DFT results

Crystal & Space group & Method & Result \\
\hline
Na$_{4}$NiSeO$_{6}$ & C2 & r2SCAN+U & mean net atomic charge of Na from Bader analysis 0.86 e; mean net atomic charge of Ni from Bader analysis 1.28 e; mean net atomic charge of Se from Bader analysis 2.75 e; mean net atomic charge of O from Bader analysis -1.25 e \\
CeHg3Se2F6 & C2/m & r2SCAN+rVV10 & mean net atomic charge of Ce from Bader analysis 2.64 e; mean net atomic charge of Hg from Bader analysis 0.66 e; mean net atomic charge of Se from Bader analysis -0.11 e; mean net atomic charge of F from Bader analysis -0.74 e \\
K$_{4}$PbCl$_{6}$ & R$\bar{3}$c & r2SCAN+rVV10 & mean net atomic charge of K from Bader analysis 0.87 e; mean net atomic charge of Pb from Bader analysis 1.25 e; mean net atomic charge of Cl from Bader analysis -0.79 e \\
NbO(N$_{2}$H$_{6}$)F$_{5}$·H$_{2}$O & Pnma & r2SCAN+rVV10 & mean net atomic charge of N from Bader analysis -0.81 e; mean net atomic charge of H from Bader analysis 0.57 e; mean net atomic charge of Nb from Bader analysis 3.00 e; mean net atomic charge of O from Bader analysis -1.16 e; mean net atomic charge of F from Bader analysis -0.73 e \\
Cu$_{3}$In$_{3}$O$_{8}$ & P2$_{1}$/c & r2SCAN meta-GGA & mean net atomic charge of Cu from Bader analysis 1.18 e; mean net atomic charge of In from Bader analysis 1.97 e; mean net atomic charge of O from Bader analysis -1.18 e \\
strontium monoaluminate (SrAl$_{2}$O$_{4}$) & Pnma & r2SCAN meta-GGA & mean net atomic charge of Sr from Bader analysis 1.55 e; mean net atomic charge of Al from Bader analysis 2.57 e; mean net atomic charge of O from Bader analysis -1.67 e \\
ordered Zr$_{0.75}$Ti$_{0.25}$Te & Pmn2$_{1}$ & r2SCAN meta-GGA & mean net atomic charge of Zr from Bader analysis 1.26 e; mean net atomic charge of Ti from Bader analysis 1.12 e; mean net atomic charge of Te from Bader analysis -1.23 e \\
Tl3CeBr6 & P21/c & r2SCAN+U & mean net atomic charge of Tl from Bader analysis 0.72 e; mean net atomic charge of Ce from Bader analysis 1.99 e; mean net atomic charge of Br from Bader analysis -0.69 e \\
ScPd$_{14}$Ga & P4/mmm & r2SCAN meta-GGA & mean net atomic charge of Sc from Bader analysis 1.66 e; mean net atomic charge of Pd from Bader analysis -0.17 e; mean net atomic charge of Ga from Bader analysis 0.71 e \\
MgVF$_{6}$ & C2 & r2SCAN+U & mean net atomic charge of Mg from Bader analysis 1.81 e; mean net atomic charge of V from Bader analysis 2.47 e; mean net atomic charge of F from Bader analysis -0.71 e \\
LaNi$_{5}$Sn$_{2}$ & Immm & r2SCAN meta-GGA & mean net atomic charge of La from Bader analysis 1.48 e; mean net atomic charge of Ni from Bader analysis -0.35 e; mean net atomic charge of Sn from Bader analysis 0.13 e \\
Ti$_{6}$MoAl$_{5}$ & Cmmm & r2SCAN meta-GGA & mean net atomic charge of Ti from Bader analysis 0.89 e; mean net atomic charge of Mo from Bader analysis -1.34 e; mean net atomic charge of Al from Bader analysis -0.80 e \\
Ti$_{6}$RhPt$_{5}$ & C2/m & r2SCAN meta-GGA & mean net atomic charge of Ti from Bader analysis 1.41 e; mean net atomic charge of Rh from Bader analysis -1.10 e; mean net atomic charge of Pt from Bader analysis -1.47 e \\
La$_{2}$MgGa$_{3}$ & Fmmm & r2SCAN meta-GGA & mean net atomic charge of La from Bader analysis 1.33 e; mean net atomic charge of Mg from Bader analysis 1.21 e; mean net atomic charge of Ga from Bader analysis -1.29 e \\
Sr$_{2}$B$_{2}$S$_{5}$ & P1 & r2SCAN+rVV10 & mean net atomic charge of Sr from Bader analysis 1.57 e; mean net atomic charge of B from Bader analysis 1.74 e; mean net atomic charge of S from Bader analysis -1.33 e \\
Sr4CaMg3 & Pmmm & r2SCAN meta-GGA & mean net atomic charge of Sr from Bader analysis 1.08 e; mean net atomic charge of Ca from Bader analysis 0.06 e; mean net atomic charge of Mg from Bader analysis -1.46 e \\